Simulation summary

According to r2SCAN, a neutral Si vacancy (site 5 of 10) in SnGeSi14 in Cm (32-atom cell) (remark: doubtful) has a cell spin magnetic moment of 0.195 μB and a largest local magnetic moment (spin contribution) of 0.032 μB.
According to LDA, a neutral B vacancy in AlB2P3 in Cmc21 (72-atom cell) (remark: doubtful: the moment doesn't fit the electron count, so bands are partly filled on this k-mesh) has a cell spin magnetic moment of 0.845 μB and a largest local magnetic moment (spin contribution) of 0.217 μB.
According to LDA, neutral Zn$_{Ge}$ in trigonal ZnGeN$_2$ in P3m1, trigonal (supercell size: 36 atoms) has a cell spin magnetic moment of 0.000 μB and a largest local magnetic moment (spin contribution) of 0.000 μB.
At the PBEsol+D3(BJ) level, As$_{Se}$ in trigonal Ga$_3$InSeS$_3$ in P3m1, trigonal (1/4 substitution) (remark: doubtful) shows a cell spin magnetic moment of 0.296 μB and a largest local magnetic moment (spin contribution) of 0.029 μB.
According to vdW-DF-cx, P$_{C}$ (site 4 of 4) in trigonal TiSi$_3$C$_4$ in P3m1, trigonal (1/16 substitution) (remark: doubtful) has a cell spin magnetic moment of 0.393 μB and a largest local magnetic moment (spin contribution) of 0.080 μB.
At the r2SCAN level, neutral Si$_{i}$ in trigonal GeSi$_{15}$ in P3m1, trigonal (supercell size: 48 atoms) (remark: doubtful) shows a cell spin magnetic moment of 0.153 μB and a largest local magnetic moment (spin contribution) of 0.018 μB.
At the AM05 level, neutral V$_{N}$ (next to 2 Ge and 1 Si) in rhombohedral Ge$_3$Si$_3$N$_8$ in R3, rhombohedral (supercell size: 28 atoms) (remark: doubtful) shows a cell spin magnetic moment of 0.431 μB and a largest local magnetic moment (spin contribution) of 0.066 μB.
At the r²SCAN+D3(BJ) level, Sn$_{As}$ in rhombohedral Sr$_3$As$_2$O$_8$ in R-3m, rhombohedral (1/4 substitution) shows a cell spin magnetic moment of 1 μB and a largest local magnetic moment (spin contribution) of 0.305 μB.
According to LDA, K4Ta2Sb2O11N in Pm (far pair) has a cell spin magnetic moment of 2 μB and a largest local magnetic moment (spin contribution) of 0.729 μB.
According to HSEsol, neutral Sn$_{S}$ (next to 3 Sn) in trigonal SnHfS$_2$Se$_2$ in P3m1, trigonal (supercell size: 24 atoms) (remark: doubtful) has a cell spin magnetic moment of 0.489 μB and a largest local magnetic moment (spin contribution) of 0.040 μB.
According to LDA, Se$_{Cl}$ in tetragonal Rb$_2$ClI in P4/mmm, tetragonal (1/8 substitution) has a cell spin magnetic moment of 1 μB and a largest local magnetic moment (spin contribution) of 0.714 μB.
According to PBE, neutral V$_{As}$ in trigonal Al$_2$InP$_2$As in P3m1, trigonal (supercell size: 24 atoms) (remark: doubtful: the moment doesn't fit the electron count, so bands are partly filled on this k-mesh) has a cell spin magnetic moment of 0.778 μB and a largest local magnetic moment (spin contribution) of 0.188 μB.